Computed values

Calculations on K2TlAsTe3 (P213) (temperature: 300) with r2SCAN+rVV10 yield a lattice thermal conductivity in its best direction at 300 K by the Boltzmann equation in r2SCAN of 0.31 W/(m K), a mean lattice thermal conductivity with one isotope of each element at 300 K by the Boltzmann equation in r2SCAN of 0.31 W/(m K), a share of the heat-carrying phonons' scattering that is by four-phonon collisions at 300 K by the Boltzmann equation in r2SCAN of 10.3 %, a free path beyond which half of the heat is carried at 300 K by the Boltzmann equation in r2SCAN of 9.8 nm, a lattice thermal conductivity along a at 300 K by the Boltzmann equation in r2SCAN of 0.31 W/(m K) and a lattice thermal conductivity along b at 300 K by the Boltzmann equation in r2SCAN of 0.31 W/(m K). With r²SCAN, we obtain for Bi2MgO6 (Pbcn) (temperature: 300, grain: 50) a lattice thermal conductivity in its best direction at 300 K by the Boltzmann equation in r2SCAN of 11.77 W/(m K), a mean lattice thermal conductivity with one isotope of each element at 300 K by the Boltzmann equation in r2SCAN of 10.11 W/(m K), a share of the heat-carrying phonons' scattering that is by four-phonon collisions at 300 K by the Boltzmann equation in r2SCAN of 3.1 %, a free path beyond which half of the heat is carried at 300 K by the Boltzmann equation in r2SCAN of 93.2 nm, a lattice thermal conductivity along a at 300 K by the Boltzmann equation in r2SCAN of 10.98 W/(m K) and a lattice thermal conductivity along b at 300 K by the Boltzmann equation in r2SCAN of 7.38 W/(m K).